{"formula": "GaInN2", "sg": "Cm, No. 8", "xc": "r²SCAN", "theoretical density [g/cc]": 6.596, "average distance from each atom to its closest neighbor [angstrom]": 2.001, "a-axis length [angstrom]": 12.34, "b-axis lattice constant [angstrom]": 3.352, "unit cell dimension c [angstrom]": 5.851, "lattice angle β of the conventional cell [degrees]": 117.8}
{"formula": "Zn2SSe", "sg": "P-4m2, No. 115", "xc": "r²SCAN", "theoretical density [g/cc]": 4.756, "average distance from each atom to its closest neighbor [angstrom]": 2.383, "a-axis length [angstrom]": 3.911, "unit cell dimension c [angstrom]": 11.04, "mean distance d_avg of the 4 nearest atoms from the Zn site [angstrom]": 2.394}
{"formula": "Cu3V", "sg": "Pm-3m, No. 221", "xc": "r²SCAN", "theoretical density [g/cc]": 7.963, "average distance from each atom to its closest neighbor [angstrom]": 2.612, "a-axis length [angstrom]": 3.693, "mean distance d_avg of the 12 nearest atoms from the Cu site [angstrom]": 2.612}
{"formula": "Zn3SnSe4", "sg": "I-42m", "xc": "HSE06", "theoretical density [g/cc]": 4.948, "average distance from each atom to its closest neighbor [angstrom]": 2.536, "a-axis length [angstrom]": 6.000, "unit cell dimension c [angstrom]": 11.76, "mean distance d_avg of the 3 nearest atoms from the Se site [angstrom]": 2.498}
{"formula": "CdMgSi2P4", "sg": "I-4, No. 82", "xc": "r²SCAN", "theoretical density [g/cc]": 3.125, "average distance from each atom to its closest neighbor [angstrom]": 2.329, "a-axis length [angstrom]": 5.702, "unit cell dimension c [angstrom]": 10.36, "avg. distance from Cd to its 4 NNs [angstrom]": 2.574, "avg. distance from Mg to its 4 NNs [angstrom]": 2.535}
{"formula": "SnPb3STe2Se", "sg": "Pm", "xc": "GGA-PBEsol", "theoretical density [g/cc]": 7.638, "average distance from each atom to its closest neighbor [angstrom]": 2.938, "a-axis length [angstrom]": 6.330, "b-axis lattice constant [angstrom]": 4.360, "unit cell dimension c [angstrom]": 8.718, "lattice angle β of the conventional cell [degrees]": 90.72}
{"formula": "AgHg2InSeS3", "sg": "Cm", "xc": "r²SCAN", "theoretical density [g/cc]": 6.350, "average distance from each atom to its closest neighbor [angstrom]": 2.524, "a-axis length [angstrom]": 8.447, "b-axis lattice constant [angstrom]": 8.440, "unit cell dimension c [angstrom]": 7.207, "lattice angle β of the conventional cell [degrees]": 125.6}
{"formula": "PbSeS", "sg": "Pmn21, No. 31", "xc": "HSE06", "theoretical density [g/cc]": 5.838, "average distance from each atom to its closest neighbor [angstrom]": 2.472, "a-axis length [angstrom]": 4.526, "b-axis lattice constant [angstrom]": 5.544, "unit cell dimension c [angstrom]": 7.215, "average Se nearest-neighbor distance [angstrom]": 2.218}
{"formula": "Hf2Lu2O7", "sg": "C2/m, No. 12", "xc": "HSE06", "theoretical density [g/cc]": 7.843, "average distance from each atom to its closest neighbor [angstrom]": 2.004, "a-axis length [angstrom]": 6.793, "b-axis lattice constant [angstrom]": 9.386, "unit cell dimension c [angstrom]": 5.526, "lattice angle β of the conventional cell [degrees]": 100.2, "observed": "Hf2Lu2O7 (defect-fluorite, Fm-3m): density = 9.95 g/cm³"}
{"formula": "Cd3SbBrCl2", "sg": "Pm, No. 6", "xc": "HSE06", "theoretical density [g/cc]": 4.032, "average distance from each atom to its closest neighbor [angstrom]": 2.649, "a-axis length [angstrom]": 7.374, "b-axis lattice constant [angstrom]": 4.654, "unit cell dimension c [angstrom]": 7.389, "lattice angle β of the conventional cell [degrees]": 97.89}
{"formula": "VGe2", "sg": "Fddd, No. 70", "xc": "r²SCAN", "theoretical density [g/cc]": 7.482, "average distance from each atom to its closest neighbor [angstrom]": 2.549, "a-axis length [angstrom]": 4.790, "b-axis lattice constant [angstrom]": 8.484, "unit cell dimension c [angstrom]": 8.572, "mean distance d_avg of the 14 nearest atoms from the V site [angstrom]": 2.857}
{"formula": "CdZn3O4", "sg": "R-3m", "xc": "r²SCAN", "theoretical density [g/cc]": 7.305, "average distance from each atom to its closest neighbor [angstrom]": 2.172, "a-axis length [angstrom]": 3.094, "unit cell dimension c [angstrom]": 30.65, "mean distance d_avg of the 6 nearest atoms from the Cd site [angstrom]": 2.330}
{"formula": "MgScAlO4", "sg": "R3m", "xc": "r²SCAN", "theoretical density [g/cc]": 3.531, "average distance from each atom to its closest neighbor [angstrom]": 1.926, "a-axis length [angstrom]": 3.244, "unit cell dimension c [angstrom]": 24.81, "mean distance d_avg of the 6 nearest atoms from the Sc site [angstrom]": 2.136}
{"formula": "CdPbSe2", "sg": "R3m, No. 160", "xc": "r2SCAN+rVV10", "theoretical density [g/cc]": 6.657, "average distance from each atom to its closest neighbor [angstrom]": 2.703, "a-axis length [angstrom]": 4.207, "unit cell dimension c [angstrom]": 23.32, "mean distance d_avg of the 3 nearest atoms from the Cd site [angstrom]": 2.652}
{"formula": "Al2Ba3", "sg": "P-3m1, No. 164", "xc": "r²SCAN", "theoretical density [g/cc]": 3.635, "average distance from each atom to its closest neighbor [angstrom]": 3.483, "a-axis length [angstrom]": 5.801, "unit cell dimension c [angstrom]": 7.303, "mean distance d_avg of the 11 nearest atoms from the Al site [angstrom]": 3.680}
{"formula": "K4SeTe", "sg": "R-3m", "xc": "r²SCAN", "theoretical density [g/cc]": 2.413, "average distance from each atom to its closest neighbor [angstrom]": 3.369, "a-axis length [angstrom]": 5.613, "unit cell dimension c [angstrom]": 27.46, "avg. distance from K to its 4 NNs [angstrom]": 3.437}
{"formula": "Mo2NbTaC3", "sg": "R3m, No. 160", "xc": "r²SCAN", "theoretical density [g/cc]": 10.06, "average distance from each atom to its closest neighbor [angstrom]": 2.152, "a-axis length [angstrom]": 3.091, "unit cell dimension c [angstrom]": 30.05, "average distance from the Mo site to its first coordination shell [angstrom]": 2.156}
{"formula": "MoVP2", "sg": "Pmc21, No. 26", "xc": "r²SCAN", "theoretical density [g/cc]": 6.216, "average distance from each atom to its closest neighbor [angstrom]": 2.385, "a-axis length [angstrom]": 3.228, "b-axis lattice constant [angstrom]": 6.175, "unit cell dimension c [angstrom]": 5.597, "mean distance d_avg of the 10 nearest atoms from the Mo site [angstrom]": 2.644}
{"formula": "Sn2ZrHfS8", "sg": "C2/m, No. 12", "xc": "r2SCAN+D3(BJ)", "theoretical density [g/cc]": 4.601, "average distance from each atom to its closest neighbor [angstrom]": 2.545, "a-axis length [angstrom]": 11.83, "b-axis lattice constant [angstrom]": 7.289, "unit cell dimension c [angstrom]": 8.606, "lattice angle β of the conventional cell [degrees]": 132.0}
{"formula": "Na3AsS4", "sg": "I-43m", "xc": "HSE06", "theoretical density [g/cc]": 2.550, "average distance from each atom to its closest neighbor [angstrom]": 2.441, "a-axis length [angstrom]": 7.077, "mean distance d_avg of the 4 nearest atoms from the As site [angstrom]": 2.170}
{"formula": "In6Se3S", "sg": "Pm, No. 6", "xc": "r²SCAN", "theoretical density [g/cc]": 6.002, "average distance from each atom to its closest neighbor [angstrom]": 2.826, "a-axis length [angstrom]": 7.006, "b-axis lattice constant [angstrom]": 4.059, "unit cell dimension c [angstrom]": 9.602, "lattice angle β of the conventional cell [degrees]": 103.9}
{"formula": "Sn2S5", "sg": "C2/m", "xc": "HSE06", "theoretical density [g/cc]": 3.349, "average distance from each atom to its closest neighbor [angstrom]": 2.349, "a-axis length [angstrom]": 13.79, "b-axis lattice constant [angstrom]": 3.637, "unit cell dimension c [angstrom]": 8.760, "lattice angle β of the conventional cell [degrees]": 116.2}
{"formula": "Zr4V3CrGe4", "sg": "C2/m", "xc": "r²SCAN", "theoretical density [g/cc]": 7.135, "average distance from each atom to its closest neighbor [angstrom]": 2.640, "a-axis length [angstrom]": 5.274, "b-axis lattice constant [angstrom]": 14.39, "unit cell dimension c [angstrom]": 5.274, "lattice angle β of the conventional cell [degrees]": 90.38}
{"formula": "HgAgCuGeS4", "sg": "I-4, No. 82", "xc": "r²SCAN", "theoretical density [g/cc]": 5.551, "average distance from each atom to its closest neighbor [angstrom]": 2.332, "a-axis length [angstrom]": 5.632, "unit cell dimension c [angstrom]": 10.80, "avg. distance from Cu to its 4 NNs [angstrom]": 2.287, "avg. distance from Ag to its 4 NNs [angstrom]": 2.531}
{"formula": "InNa3I2Cl4", "sg": "P-1, No. 2", "xc": "r²SCAN", "theoretical density [g/cc]": 3.261, "average distance from each atom to its closest neighbor [angstrom]": 2.695, "a-axis length [angstrom]": 7.153, "b-axis lattice constant [angstrom]": 7.278, "unit cell dimension c [angstrom]": 7.339, "avg. distance from Cl to its 4 NNs [angstrom]": 2.800}
{"formula": "RbKCs2O4Cl2", "sg": "Cm, No. 8", "xc": "r²SCAN", "theoretical density [g/cc]": 3.090, "average distance from each atom to its closest neighbor [angstrom]": 2.359, "a-axis length [angstrom]": 15.66, "b-axis lattice constant [angstrom]": 4.847, "unit cell dimension c [angstrom]": 7.583, "lattice angle β of the conventional cell [degrees]": 101.2}
{"formula": "CdZn3At8", "sg": "P-3m1, No. 164", "xc": "HSE06+D3", "theoretical density [g/cc]": 7.534, "average distance from each atom to its closest neighbor [angstrom]": 2.958, "a-axis length [angstrom]": 8.439, "unit cell dimension c [angstrom]": 7.106, "avg. distance from Cd to its 6 NNs [angstrom]": 3.044, "avg. distance from Zn to its 6 NNs [angstrom]": 2.950}
{"formula": "PbPt4", "sg": "I4/m, No. 87", "xc": "r²SCAN", "theoretical density [g/cc]": 19.49, "average distance from each atom to its closest neighbor [angstrom]": 2.772, "a-axis length [angstrom]": 6.358, "unit cell dimension c [angstrom]": 4.162, "mean distance d_avg of the 12 nearest atoms from the Pb site [angstrom]": 2.893}
{"formula": "CoIrZrMg", "sg": "F-43m, No. 216", "case": "(110) biaxial strain, ε = -1.5%", "xc": "r²SCAN", "theoretical density [g/cc]": 10.03, "average distance from each atom to its closest neighbor [angstrom]": 2.676, "distance from zirconium to the closest atom in its first coordination shell [angstrom]": 2.675, "longest Zr–X distance (X = first-shell neighbor) [angstrom]": 2.729, "(110) out-of-plane strain [%]": 1.122}
{"formula": "A15 IrTi3", "xc": "r²SCAN", "theoretical density [g/cc]": 8.944, "average distance from each atom to its closest neighbor [angstrom]": 2.572, "a-axis length [angstrom]": 4.996, "mean distance d_avg of the 12 nearest atoms from the Ir site [angstrom]": 2.793, "observed": "a = 5.009 Å (A15)"}
{"formula": "Au2IrAg3", "sg": "P4/mmm, No. 123", "xc": "r²SCAN", "theoretical density [g/cc]": 15.05, "average distance from each atom to its closest neighbor [angstrom]": 2.795, "a-axis length [angstrom]": 2.795, "unit cell dimension c [angstrom]": 12.85, "average distance from the Ag site to its first coordination shell [angstrom]": 2.931}
{"formula": "GaAlSe2", "sg": "P-6m2", "xc": "HSE06+D3", "theoretical density [g/cc]": 4.189, "average distance from each atom to its closest neighbor [angstrom]": 2.448, "a-axis length [angstrom]": 3.749, "unit cell dimension c [angstrom]": 16.59, "mean distance d_avg of the 3 nearest atoms from the Se site [angstrom]": 2.450}